r²SCAN gives a freestanding 0.37-nm-thick (10-10)-oriented thin film of hexagonal NbSi2 (niobium disilicide) [P6222] (5-layer slab, Si-terminated on both sides, outermost Si–Si interlayer spacing 0.66 Å before relaxation, transport along [1-210] at 300 K) (remark: not checked against measurements) a ballistic conductance per unit width at E − EF = -0.2 eV of 2.68 G₀/nm, a ballistic conductance per unit width at E − EF = -0.1 eV of 2.27 G₀/nm, a ballistic conductance per unit width at E − EF = +0.1 eV of 3.35 G₀/nm and a ballistic conductance per unit width at E − EF = +0.2 eV of 3.36 G₀/nm.
harmonic transition-state theory on rev-vdW-DF2 gives Mo(CO)6* → Mo(CO)5* + CO* on Mo(110) precovered with 4.6 H atoms/nm² (slab cell with a surface area of 1.75 nm²) (remark: this method missed its lab check on clean surfaces' barriers; may be too fast, as any rise to the separated fragments isn't counted) a log10 of the forward rate constant in s⁻¹ at 200 °C of 11.7, a log10 of the forward rate constant in s⁻¹ at 300 °C of 11.9, a log10 of the forward rate constant in s⁻¹ at 400 °C of 12.0 and a log10 γ (reaction probability per gas-phase collision with the surface, no blocking by the layer, 300 °C) of 0.0.
r²SCAN predicts that B-doped wurtzite GaN with B on 25% of cation sites (cell and ions relaxed to zero stress, one Ga36B12N48 SQS cell, single ferroelectric domain) (remark: not checked against measurements) has an elastic constant C11 of 425 GPa, an elastic constant C12 of 145 GPa, an elastic constant C13 of 106 GPa, an elastic constant C33 of 409 GPa and an elastic constant C44 of 116 GPa.
ωB97M-V//ωB97X-D3(BJ) predicts that gaseous SiH(OMe)2 (name: hydridodimethoxosilicon) has a Si 3p AO contribution to the excess-electron MO (optimized anion) of 54 %, a Si 3s AO contribution to the excess-electron MO (optimized anion) of 22 %, an O 2p AO contribution to the excess-electron MO (optimized anion) of 9 %, a H 1s AO contribution to the excess-electron MO (optimized anion) of 9 % and an RMS radius of the excess-electron orbital in the relaxed anion of 1.8 angstrom.
RPBE//rev-vdW-DF2 gives the reaction CH3C(O)O* + O* → CH2C(O)O* + OH* on Ir(211) (remark: not checked against measurements) a ΔrE for separately adsorbed species of 1.13 eV.
r2SCAN + transition-state theory gives interstitial H in amorphous In-Ga-Zn oxide (In:Ga:Zn = 1:3:6) (154-atom sample no. 3) (remark: a learned potential made the glass; the activation energy is too high, to judge by measurements) a log10 defect diffusivity (cm²/s), 400 °C, EF at conduction band minimum, trapping at q = -1 of -10.3.
r2SCAN on HSE06 geometries gives a complex of N incorporated on the O sublattice and the Zn vacancy in ZnO (zinc monoxide) (charge -2, spin 1/2, about Cs symmetry, nucleus: O with 4 Zn at 1.95 to 1.99 Å, 3.26 Å from the atom with the most spin, mean of 2 alike) a CQ(¹⁷O) of 0.52 MHz and an atomic spin population (Voronoi partitioning) of -0.002 electrons.
PBEsol + Boltzmann transport with a constant mean free path gives hexagonal B2LuRh3 [P6/mmm] (DFT-r2SCAN optimised crystal structure) (remark: the same calculation in r2SCAN missed its lab check; may not be converged; so anisotropic that a polycrystal's value can lie far from the mean) a weak-field ordinary Hall coefficient at 295 K with the magnetic field along the a axis of 1.73 ×10⁻¹⁰ m³/C, a 295 K low-field ordinary Hall coefficient (B along c, electrons negative, holes positive) of 0.510 ×10⁻¹⁰ m³/C and a direction-averaged initial slope dρ_H/dB of the ordinary Hall resistivity at 295 K (negative if electron-like) of 1.32 ×10⁻¹⁰ m³/C.